Formula; Space group; Functional; Result; measured
Zr2TlN MAX phase; -; HSE06; "crystal density 9.52 g/cm³; E_hull (compound itself excluded from the hull) -31 meV per atom"; density = 9.6 g/cm³ (M2AX (211 MAX phase), theoretical density from lattice parameters)
TaNb2WS8; Imm2; rev-vdW-DF2; "crystal density 5.97 g/cm³; E_hull (compound itself excluded from the hull) 9 meV per atom; DOS at the Fermi level 0.64 per eV per atom"; -
PbZr3O4F6; Fm-3m; r2SCAN; "crystal density 6.67 g/cm³; E_hull (compound itself excluded from the hull) -33 meV per atom; cohesive energy per atom 6.26 eV per atom"; -
Sc2TaCo3; Cmmm; r2SCAN+rVV10; "crystal density 8.27 g/cm³; E_hull (compound itself excluded from the hull) -10 meV per atom; cohesive energy per atom 5.59 eV per atom; DOS at the Fermi level 0.33 per eV per atom"; -